## low-density amorphous InGaZnO4 (4.75 g/cm³), O atom (bonded to 1 In, 1 Ga and 1 Zn; 3.17 Å from the defect) at an O vacancy (charge 0; the missing O was bonded to 3 In and 1 Ga; nearest metals In at 1.6 Å, In at 2.2 Å, In at 2.5 Å, Ga at 2.6 Å and Zn at 3.4 Å)
HSE06 on r2SCAN geometries results
remark: such values missed their lab check; a learned potential made the glass
C_Q (e²qQ/h) of ¹⁷O: 6.27 MHz